According to r2SCAN+rVV10, initially bare rutile TiO2(110), after replacing 7.8 O per nm² by 2 F each (1.15 nm² cell) (remark: a rebuilt layer, which a real surface needn't reach; from a provisional projection; sensitive to the slab's thickness) has an ICOHP(F-Ti), mean for added F bonded to 2 Ti of -3.22 eV and a mean ICOBI per F–Ti bond, added F with 2 Ti neighbours of 0.40.